Simulation summary

At the HSE level, Mg$_{2}$Rh$_{4}$AlSi in P4/mmm (remark: doubtful) shows an energy of mixing from MgRh2Si and MgRh2Al in the Fm-3m structure of -42.49 meV/atom.